Calculated properties

crystal & symmetry & case & theory & remark & result & experiment \\
\hline
cesium hexafluorosilicate (Cs$_{2}$SiF$_{6}$) & Fm$\bar{3}$m, #225 & (110) surface plane, t$_{film}$ = 12.5 Å & r²SCAN+rVV10 & - & ionization potential 8.23 eV & - \\
Ta2WN3 & R32 & - & MACE-MPA-0 (machine-learned potential) & - & shear modulus (Hill average) 130.4 GPa; Young's modulus (Hill average) 350.2 GPa; highest zone-centre vibration of the computed cell 448.4 cm⁻¹; energy of mixing from WN and TaN in the P-6m2 structure 17.82 meV/atom & - \\
BiSbTe$_{3}$ & - & neutral antimony-site vacancy (VSb) in a sheet, 20-atom host supercell & r2SCAN & doubtful & work function 4.45 eV & - \\
PdAu$_{2}$Cu$_{3}$Sn$_{6}$ & R3, #146 & - & TPSS & - & theoretical band gap 0.00 eV & - \\
NiSi2 & - & (111) film, about 12 Å thick & revPBE & - & work function 4.39 eV & - \\
CaMgO$_{4}$ & P2$_{1}$/c, #14 & neutral calcium-on-magnesium antisite (CaMg), 24-atom host supercell & PBE0@PBE & - & theoretical widest gap near the Fermi level 6.444 eV; theoretical gap between filled and empty levels 6.444 eV & - \\
BiCuSeO & P4/nmm & (100) surface, 5.8 Å film & TPSS & doubtful: it includes the strain energy of another functional's geometry & surface energy 0.55 J/m2 & - \\
ZnHgSSe & R3m, #160 & (11$\bar{2}$0) surface plane, t$_{film}$ = 8.1 Å & PBEsol & - & electron affinity 4.51 eV & - \\
MnCo & Pm-3m & (110) surface, 7.9 Å film & optB86b-vdW & - & density of states within about 0.2 eV of the Fermi level 1.202 states/eV per atom; spin polarisation near the Fermi level 28.71 %; largest spin moment on one atom 3.160 μB & - \\
Al$_{8}$P$_{4}$SbAs$_{3}$ & R3m, #160 & - & PBE & - & hole mass (harmonic mean over directions) 0.266 m_e & - \\
PtNiGeSi & P4mm, #99 & - & PBEsol & - & bulk modulus 173 GPa & - \\
indium monosulfide (InS) & C2/m, #12 & two-dimensional structure, 2-layer-thick film & PBE+D3(BJ) & - & ionization potential 5.81 eV & - \\
WMo$_{3}$N$_{4}$ & P$\bar{3}$m1, #164 & - & RPBE & - & density of states within about 0.4 eV of the Fermi level 0.425 states/eV per atom & - \\
calcium fluoride (CaF$_{2}$) & Pnma, #62 & (010) surface plane, t$_{film}$ = 7.1 Å & HSE06@PBE & - & ionization potential 9.66 eV & CaF2 (Fm-3m): ionisation energy 11.96 eV (printed as work function, counted from valence band top) \\
InGaAs$_{2}$ & P3m1, #156 & (11$\bar{2}$0) surface plane, t$_{film}$ = 6.2 Å & PBEsol & - & theoretical smallest direct gap 1.249 eV & Ga0.5In0.5As (alloy, F-43m): band gap 0.72 eV (polycrystal, 300 K, direct, n = 5e16 to 2.5e18 cm-3, photoconductivity) \\
Ru$_{2}$Al$_{3}$ & I4/mmm, #139 & (001) surface plane, t$_{film}$ = 21.4 Å & PBE & doubtful & density of states within about 0.2 eV of the Fermi level 0.227 states/eV per atom & - \\
orthorhombic platinum monogermanide & - & (001) surface plane, t$_{film}$ = 12.2 Å & PBEsol & - & surface energy 1.37 J/m2 & - \\
W$_{2}$Se$_{3}$Te & Pmn2$_{1}$, #31 & two-dimensional structure, 2-layer-thick film & r2SCAN & - & theoretical band gap 1.12 eV & - \\
SiGe$_{7}$ & P$\bar{4}$3m, #215 & - & GFN1-xTB (tight binding) & - & transverse speed of sound in a polycrystal 2.736 km/s; elastic Debye temperature 314.6 K & - \\
WMoSSe$_{3}$ & P3m1, #156 & - & r²SCAN+rVV10 & - & theoretical widest gap near the Fermi level 0.880 eV; theoretical gap between filled and empty levels 0.880 eV & - \\
TiSi$_{5}$C$_{6}$ & P3m1, #156 & neutral silicon-site vacancy (VSi) (site 2 of 5), 48 atoms per supercell, pure elements as reference & LDA & doubtful: it includes the strain energy of another functional's geometry & formation energy 6.98 eV & - \\
Cd$_{4}$Zn$_{2}$SSe$_{5}$ & P1, #1 & - & r2SCAN & - & volume 26.2 Å³/atom & - \\
AgPt3Au2 & C2 & (100) surface, 9.3 Å film & PBEsol & - & density of states within about 0.2 eV of the Fermi level 0.855 states/eV per atom & - \\
HfMoN2O2 & C2/m & (001) surface, 13.0 Å film & r²SCAN+rVV10 & doubtful: it includes the strain energy of another functional's geometry & surface energy 0.81 J/m2 & - \\
W & Im-3m & Nb substituting for W, 12.5% Nb & PBEsol & - & lattice constant a 3.167 Å; mean distance from the doped site to its 8 nearest neighbours 2.743 Å; change in volume per atom 1.133 % & - \\
alpha-quartz silica & - & substitutional germanium on the silicon site (GeSi), substituted fraction x = 1/9 & LDA & doubtful: it includes the strain energy of another functional's geometry & substitution energy 3.74 eV & - \\
RuCoSi$_{4}$ & C2/m, #12 & - & PBE & - & density of states within about 0.4 eV of the Fermi level 0.352 states/eV per atom & - \\
InGa$_{2}$As$_{3}$ & P3m1, #156 & (11$\bar{2}$0) surface plane, t$_{film}$ = 4.1 Å & PBEsol & - & electron affinity 3.69 eV & - \\
ScGa$_{2}$AlO$_{6}$ & R3, #146 & - & PBE+rVV10L & - & theoretical band gap 3.66 eV & - \\
CoNiSi$_{4}$ & I4$_{1}$/amd, #141 & (110) surface plane, t$_{film}$ = 5.7 Å & PBEsol & - & density of states within about 0.2 eV of the Fermi level 0.576 states/eV per atom & - \\
GaAlBi2 & P3m1 & (11-20) surface, 6.7 Å film & PBEsol & - & ionization potential 4.51 eV & - \\
TiNiSi2 & Pmn21 & - & PBEsol & - & formation energy -0.64 eV/atom & - \\